DFT results

r2SCAN+U shifted to the HSE06 gap gives Mn₆O₁₁F (Cm, #8) an index of refraction at 589 nm for light polarized 21° from the c-axis of 2.39, an index of refraction at 589 nm along a principal axis tilted 44° from a of 3.03 and a refractive index n_b at 589 nm of 3.07.
r2SCAN+U predicts that Pu₂LaF₁₁ (Ibam, #72) has a La-site V_zz of 9.42 ×10²¹ V/m², a La quadrupolar asymmetry parameter η_Q of 0.33, a La quadrupolar coupling constant C_Q (absolute value) of 46.9 MHz and a highest-frequency La NQR line of 9.94 MHz.
r2SCAN gives CaZnS₂O₈ (C2/m, #12) a m_e*[010] of 0.47 m0, a m_e* at 17° from the (100) plane normal of 0.59 m0 and an electron mass 17° off the c-axis of 0.64 m0.
r2SCAN+U gives BaCoSe₂O₈ (R-3, #148) a B/G ratio of 1.74, a speed of longitudinal sound waves of 4.44 km/s, a transverse acoustic velocity of 2.54 km/s, an average elastic wave velocity v_m of 2.82 km/s, a Debye temperature T_D of 350 K and a κ_ph,min of 0.92 W m⁻¹ K⁻¹.
r2SCAN shifted to the HSE06 gap predicts that LaCaLiS₃ (Pnma, #62) has a direct absorption onset at α = 1 μm⁻¹ of 3.22 eV, a calculated absorption onset relative to the band gap of 0.46 eV, a direct absorption onset at α = 10 μm⁻¹ of 3.62 eV, a direct absorption coefficient at 589 nm of 0.00 per μm and an ideal solar cell efficiency η (thickness L = 0.5 μm, direct absorption) of 3.3 %.
r2SCAN predicts that the 119Sn Mössbauer spectrum of SnLi₂P₆O₁₈ (P1, #1) has a δ(Sn) relative to CaSnO₃ or SnO₂ of -0.34 mm/s, a ΔE_Q(Sn) of 0.39 mm/s, a Sn-site V_zz of -4.68 ×10²¹ V/m² and a Sn quadrupolar asymmetry parameter η_Q of 0.07.
r2SCAN gives HgLiNaO₂ (P3m1, #156) a Li quadrupolar coupling constant C_Q (absolute value) of 0.420 MHz and a highest-frequency Li NQR line of 0.210 MHz.
r2SCAN predicts that Co6AgP4 (P-6m2) has an Ag-site V_zz of 0.80 ×10²¹ V/m² and an Ag quadrupolar asymmetry parameter η_Q of 0.01.
r2SCAN predicts that Ir₂RhV (Ama2, #40) has a V-site V_zz of 1.78 ×10²¹ V/m², a V quadrupolar asymmetry parameter η_Q of 0.99, a V quadrupolar coupling constant C_Q (absolute value) of 2.23 MHz, a highest-frequency V NQR line of 0.428 MHz, a Rh-site V_zz of 2.46 ×10²¹ V/m² and a Rh quadrupolar asymmetry parameter η_Q of 0.84.
r2SCAN predicts that CaH2P2O7 (C2/c) has an incompressibility of 51 GPa.
r2SCAN+U predicts that Fe₄OF₇ (P2₁, #4) has a ΔE_hull of 38 meV/atom and a calculated density of 4.31 g/cc.
r2SCAN gives BiBa₂KO₅ (Immm, #71) an electron effective mass along a of 0.62 m0, a m_e*[001] of 0.75 m0 and a m_e*[010] of 2.5 m0.